First-principles data

formula; space group; method; remark; ΔH_mix relative to TiPd3 (Pm-3m) and TiCu3 (Pm-3m) [meV/atom]
TiCu2Pd; P4/mmm; r2SCAN+rVV10; doubtful: the cell and its end members may not have kept one structure; 8.282
Ti2CuPd5; I4/mmm; EAM (force field); doubtful: the cell and its end members may not have kept one structure; -3.281